First-principles data

TiZnIn2 (P4/mmm)
functional: r2SCAN+rVV10
formation energy: -0.20 eV atom⁻¹

BaCaCuO3 (C2/m)
functional: r2SCAN+D3(BJ)-ATM
average volume per atom: 14.4 Å^3/atom

barium hexafluororhodate(IV) (R-3m), O-for-F substitution (O_{F}), 1 in 18
functional: r2SCAN
a: 7.486 Å
lattice parameter c: 7.221 Å
mean distance between the dopant and the closest atom: 1.736 Å
relative change in mean atomic volume: 0.647 %

In3Se4, neutral In vacancy (6-fold site) in a sheet, 28-atom cell
functional: HSE06
density of states N(E) averaged over approximately EF ± 0.4 eV: 0.062 states/eV per atom

Hf3TaRh2(110) slab (P4/mmm), 9.2 Å film
functional: optB88-vdW
work function φ: 3.78 eV

BaFeSi3 (I4mm)
functional: TPSS
density of states N(E) averaged over approximately EF ± 0.4 eV: 0.830 states/eV per atom

TiPtSTe3 (P3m1), P-for-S substitution (P_{S}), 1 in 4
functional: MS-B86bl
remark: doubtful: it includes the strain energy of another functional's geometry
ΔE_sub: 1.02 eV

LaAgPb (P63mc)
functional: LDA
density of states N(E) averaged over approximately EF ± 0.2 eV: 0.208 states/eV per atom

AgCuHgSnTe4 (I-4), Pd-for-Cu substitution (Pd_{Cu}), 1 in 5
functional: r2SCAN
a: 6.406 Å
lattice parameter c: 12.55 Å
avg. dopant–NN distance (4 neighbors): 2.617 Å
relative change in mean atomic volume: 0.324 %

Au4ZnGe(010) slab (Fddd), 8.9 Å film
functional: HSE06
work function φ: 4.90 eV

Sr3In2Sn2 (Immm), Al-for-Sn substitution (Al_{Sn}), 1 in 10
functional: r2SCAN
a: 4.624 Å
length of lattice vector b: 4.998 Å
lattice parameter c: 20.66 Å
avg. dopant–NN distance (2 neighbors): 2.702 Å
relative change in mean atomic volume: -0.218 %

Pt4Ag2Se5S (Cm)
functional: PBEsol
B0: 68 GPa

FePd3Pt (Cm)
functional: PBEsol
mixing energy relative to FePt4 and FePd4 in the I4/m structure: -8.550 meV/atom
ν_VRH: 0.343
vL (polycrystal): 4.835 km s⁻¹
isotropic aggregate VS: 2.362 km s⁻¹
Debye temperature from elastic constants: 326.1 K

BaCa3Zn2N2Sb2 (Pm)
functional: PBEsol
average volume per atom: 22.9 Å^3/atom

Y7Ga3N2 (P2/m), Sn substituting for Ga (16-fold site), 1 in 6
functional: r2SCAN+D3(BJ)-ATM+SOC
remark: doubtful: it includes the strain energy of another functional's geometry
ΔE_sub: -0.71 eV

Ge6Si5C (Pm), neutral Si-site vacancy (V_{Si}) (site 1 of 5), 72-atom cell, from the pure elements
functional: PBEsol
remark: doubtful: a label or description may not fit the structure that was computed
E_f: 1.69 eV

Y2HfP3(001) slab (I4/mmm), 16.3 Å film
functional: PBEsol
work function φ: 3.18 eV

CsK2Br3(010) slab (Immm), 10.3 Å film
functional: HSE06
calculated bandgap energy: 5.35 eV

Ta4ReMo2Ir (Pmmm)
functional: PET-OMAD-S (machine-learned potential)
Debye temperature from elastic constants: 331.0 K

Y3PtZn2 (P-3m1)
functional: PET-OMAD-S (machine-learned potential)
B0: 81 GPa

Ca2Zn3In (Cm)
functional: optPBE-vdW
remark: doubtful: it includes the strain energy of another functional's geometry
formation energy: -0.37 eV atom⁻¹

In8P4As3Sb (Cm), Cd-for-In substitution (Cd_{In}) (site 7 of 8), 1 in 16
functional: PBEsol
ΔE_sub: 0.51 eV

RhPCl2 (P3m1)
functional: HSE06+D3
calculated minimum direct energy gap: 3.442 eV

BaAuGe (P213), Cd-for-Au substitution (Cd_{Au}), 1 in 8
functional: BLYP
density of states N(E) averaged over approximately EF ± 0.4 eV: 0.466 states/eV per atom

Ge2Si (C2221), neutral Ge self-interstitial (Ge_{i}), 24-atom cell
functional: LAK
calculated E_LUMO − E_HOMO: 0.000 eV

RhAu2Bi4 (C2/m), neutral Bi antisite on the Rh site (Bi_{Rh}), 28-atom cell
functional: r2SCAN
density of states N(E) averaged over approximately EF ± 0.4 eV: 0.457 states/eV per atom

Ba3Ti2O6(101) slab (I4/mmm), 7.8 Å film
functional: r2SCAN
density of states N(E) averaged over approximately EF ± 0.2 eV: 0.716 states/eV per atom

ZrTi2SnSe8 (C2/m), neutral Se vacancy (next to 1 Sn, 1 Ti and 1 Zr), 36-atom cell, from the pure elements
functional: r2SCAN+rVV10
E_f: 1.29 eV

PtCu3 (Pm-3m), neutral O interstitial, 32-atom cell
functional: r2SCAN
largest displacement magnitude among host-lattice atoms: 0.177 Å

MnAlSi (Pnma), neutral Al-site vacancy (V_{Al}), 24-atom cell
functional: PBEsol+DMFT
largest paramagnetic-state d-shell local moment at long times: 0.923 Bohr magnetons
largest instantaneous d-shell magnetic moment: 2.048 Bohr magnetons

Ca6Sn2O (P-3m1), neutral interstitial He (He_{i}), 27-atom cell, from the pure elements
functional: TPSS
remark: doubtful: it includes the strain energy of another functional's geometry
E_f: 1.66 eV

SrNiCu2 (R-3m), (11-20) surface, 6.2 Å film
functional: PBEsol
work function φ: 3.65 eV